With HSE06, we obtain for (Ge, Ce) co-doped monoclinic ZrO2 (P21/c) with 3.12% Ge and 3.12% Ce on the cation sites (fully relaxed, single Zr30GeCeO64 SQS) (remark: not checked against measurements) a tr(ε_∞)/3 of 4.52.